Calculated properties

[HSE06] monoclinic hafnium dioxide, Mg_Hf-F_O pair, charge 0, spin 1/2, on the O site with 3 Hf at a mean 2.08 Å, about C1 symmetry, nucleus: Hf with 7 O at 2.03 to 2.22 Å, 2.17 Å from the atom with the most spin (remark: this charge is never the stable one; the isotropic part lacks core polarization): ¹⁷⁷Hf isotropic hyperfine parameter a_iso = -19.1 MHz, ¹⁷⁷Hf anisotropic hyperfine parameter b (A∥ = a + 2b) = -0.83 MHz